Simulation summary

We ran DD-RSH-CAM on Sb on Te's site in trigonal Te in P3121 and found that its nearest-neighbour distance d_NN of Sb (neighbour: Te), charge -1 is 2.86 Å and its magnitude of the Sb displacement from its lattice site for defect charge -1 is 0.15 Å.